DFT results

| Compound | Symmetry | System | Functional | Remark | Result |
|---|---|---|---|---|---|
| ZrN | #225 | beryllium diffusion by exchange with a vacancy, substitutional on the Zr site, paired with V_Zr | r2SCAN | - | Bader charge of Be (in the lowest state) 1.68 e; magnetic moment of Be (in the lowest state) 0 μB; relaxation volume (in the lowest state) -5.2 Å³; shortest Be-N distance (in the lowest state) 1.59 Å |
| wurtzite AlN | P63mc | Be on Al's site next to Hf on Al's site, charge 0, atom: Be with 4 N at 1.79 to 1.91 Å, part of the defect | r2SCAN | - | Bader charge of Be (ground state) 1.70 e |
| 4H-SiC | - | vanadium-for-silicon substitution next to a beryllium-for-silicon substitution, 4H polytype, charge -1, on the Si site with 4 C at 1.88 to 1.89 Å and the Si site with 4 C at 1.89 to 1.90 Å, atom: Be with 4 C at 1.86 to 2.05 Å, part of the defect | r2SCAN | - | Bader charge of Be (ground state) 1.64 e |
| V₂N | #162 | beryllium diffusion by exchange with a vacancy, on the V sublattice, in a pair with one V vacancy | r2SCAN | a structure wasn't relaxed in its final electronic state | Bader charge of Be (at the transition state) 1.43 e; magnetic moment of Be (at the transition state) 0 μB; relaxation volume (at the transition state) -4.7 Å³; shortest Be-N distance (at the transition state) 1.83 Å |
| Ta₄N₃ | #139 | Beᵢ diffusion, ordered-vacancy NaCl-type structure | r2SCAN | - | Bader charge of Be (in the lowest state) 0.55 e; magnetic moment of Be (in the lowest state) 0 μB; relaxation volume (in the lowest state) 6.3 Å³; shortest Be-Ta distance (in the lowest state) 2.19 Å |
| TaN | P-62m | interstitial Be | r2SCAN | - | Bader charge of Be 1.01 e; magnetic moment of Be 0 μB; relaxation volume 8.6 Å³; shortest Be-N distance 1.60 Å |
| Mo₂N | #141 | Beᵢ diffusion | r2SCAN | - | Bader charge of Be (at the transition state) 1.38 e; magnetic moment of Be (at the transition state) 0 μB; relaxation volume (at the transition state) 10.3 Å³; shortest Be-N distance (at the transition state) 1.67 Å; shortest Be-Mo distance (at the transition state) 2.15 Å |
| BN | #216 | carbon–beryllium complex (C_B–Be_B), charge 0, atom: Be with 4 N at 1.64 to 1.68 Å, part of the defect | r2SCAN | - | Bader charge of Be (ground state) 1.66 e |
| AlAs | - | vacancy–beryllium complex (V_As–Be_Al), charge +2, atom: Be with 3 As at 2.21 Å, part of the defect | r2SCAN | - | Bader charge of Be (ground state) 1.54 e |
| TaSi₂ | #180 | beryllium-for-tantalum substitution | r2SCAN | - | Bader charge of Be 1.51 e; magnetic moment of Be 0 μB; relaxation volume -2.3 Å³; shortest Be-Si distance 2.25 Å; shortest Be-Ta distance 2.77 Å |
| TiN | #225 | beryllium diffusion by exchange with a vacancy, substitutional on the Ti site, paired with V_Ti | r2SCAN | - | Bader charge of Be (in the lowest state) 1.74 e; magnetic moment of Be (in the lowest state) 0 μB; relaxation volume (in the lowest state) -5.7 Å³; shortest Be-N distance (in the lowest state) 1.72 Å |
| wurtzite BeO | #186 | vacancy–fluorine complex (V_Be–F_O), in the q = -1 charge state | r2SCAN | - | Bader charge of Be (mean over 2 atoms 3.4 Å from the defect's centre) 1.72 e |
| CuAu-I ordered InGaAs2 | P-4m2 | Be on Ga's site next to a vacancy of As, In and Ga in alternate (001) planes (the real alloy is mostly random), charge 0, atom: Be with 3 As at 2.21 to 2.23 Å, part of the defect | r2SCAN | the vacancy's electrons may be shared out unevenly | Bader charge of Be (ground state) 1.55 e |